| Compound | Symmetry | Functional | Remark | E$_{form}$ [eV/atom] | experiment |
|---|---|---|---|---|---|
| orthorhombic ZrTi$_{5}$AgIn | Pmm2 | SevenNet-l3i5 (machine-learned potential) | - | -0.08 | - |
| trigonal HfPb$_{2}$O$_{6}$ | P$\bar{3}$1m | MACE-MPA-0+D3(BJ) (machine-learned potential) | - | -1.85 | - |
| rhombohedral Pb$_{4}$HgSTe$_{4}$ | R$\bar{3}$m | r²SCAN | - | -0.42 | - |
| Zn2InPN4 | I-4 | AM05 | - | -0.42 | - |
| tetragonal CuAlCl$_{4}$ | I$\bar{4}$ | HSE06 | - | -1.36 | - |
| TiCuAl2 | P4/mmm | HSE06 | doubtful: it includes the strain energy of another functional's geometry | -0.40 | - |
| BaLaAuS3 | Cmcm | PBEsol | - | -1.70 | - |
| rhombohedral Sc$_{2}$SiTe | R$\bar{3}$m | r²SCAN | - | -1.09 | - |
| orthorhombic W$_{2}$IrNi | Pmm2 | r2SCAN+rVV10 | - | -0.10 | - |
| tetragonal NbNO | I4$_{1}$md | optB88-vdW | - | -2.06 | - |
| cubic TaIrSi | F$\bar{4}$3m | vdW-DF-C09 | doubtful: it includes the strain energy of another functional's geometry | -0.68 | - |
| rhombohedral Sc$_{4}$Pt$_{3}$ | R$\bar{3}$m | LDA | doubtful: it includes the strain energy of another functional's geometry | -1.10 | - |
| orthorhombic Zr$_{2}$Ni$_{2}$Si | Immm | LDA | doubtful: it includes the strain energy of another functional's geometry | -0.69 | - |
| FeV2S6 | C2/m | rVV10 | - | -0.81 | - |
| trigonal CsLi$_{5}$Bi$_{2}$ | P3m1 | r²SCAN | - | -0.58 | - |
| rhombohedral Au$_{2}$Pd$_{2}$SnSb | R3m | r2SCAN+SOC | - | -0.14 | - |
| orthorhombic Zr$_{2}$MgIn | Cmmm | LDA | - | -0.22 | - |
| KYIn2I6 | R3 | HSE06 | - | -1.26 | - |
| rhombohedral Sr$_{2}$GaAl | R3m | rVV10 | - | -0.29 | - |
| Mg4Pd2GaAl | P-6m2 | SevenNet-l3i5 (machine-learned potential) | - | -0.49 | - |
| Sc2MnNi2Sn | P-3m1 | PBEsol | - | -0.37 | - |
| tetragonal WRuCo$_{2}$ | I$\bar{4}$m2 | PBEsol | - | 0.02 | - |
| tetragonal BaSrCuO$_{2}$Se | I4/mmm | LAK | doubtful: it includes the strain energy of another functional's geometry | -2.05 | - |
| Sb2Ga2S5Se | C2 | PBEsol | - | -0.37 | - |
| trigonal Ba$_{3}$As$_{6}$N$_{8}$O$_{6}$ | P$\bar{3}$ | LDA | doubtful: it includes the strain energy of another functional's geometry | -1.08 | - |
| Sc2AgIn | Fm-3m | HSE06 | - | -0.44 | - |
| orthorhombic ZnSb$_{2}$ | Immm | HSE06 | - | 0.13 | - |
| chalcopyrite CdSnAs2 | I-42d | HSE06 | - | -0.21 | formation enthalpy -60.7 kJ/mol |
| trigonal YbMn$_{2}$Sb$_{2}$ | P$\bar{3}$m1 | MACE-MPA-0 (machine-learned potential) | not the ground state | -0.22 | - |
| AgBi3O6 | P2/m | LDA | - | -0.98 | - |
| tetragonal KLi$_{2}$AsS$_{4}$ | I$\bar{4}$2m | r2SCAN+D4 | doubtful: it includes the strain energy of another functional's geometry | -1.06 | - |
| tetragonal Zr$_{4}$AgZn$_{3}$ | P4/mmm | r2SCAN+SOC | - | -0.24 | - |